Calculated properties

- cubic Mn$_{2}$CoGa (F$\bar{4}$3m), (111) in-plane biaxial strain of +1.6%: DFT (r2SCAN) D(E) averaged from about 0.2 eV below to about 0.2 eV above E$_{F}$ 0.339 states/eV per atom, avg. Fermi velocity v$_{F}$ 5.261 10⁵ m/s, spin polarization P close to the Fermi level 28.00 %, maximum site-projected spin moment 3.691 μB, strain energy 6.713 meV per atom, average in-plane stress (σ$_{xx}$ + σ$_{yy}$)/2 (tensile > 0) 5.135 GPa